Simulation summary

| Crystal | System | Method | Remark | RA_doped − RA_clean [fΩ m²] | Resistance–area product (RA) [fΩ m²] | Average electron reflection coefficient [%] | Landauer conductance per unit cross-sectional area [×10¹⁵ S/m²] |
|---|---|---|---|---|---|---|---|
| Sn at the Σ9 (114)[1-10] symmetric tilt grain boundary in bcc Mo | substituting for Mo, 4.75 solute atoms per nm² | r2SCAN + Landauer transport | this method missed its lab check on pure metals' clean boundaries; may not be converged | 0.273 | 1.16 | 58.9 | 0.5057 |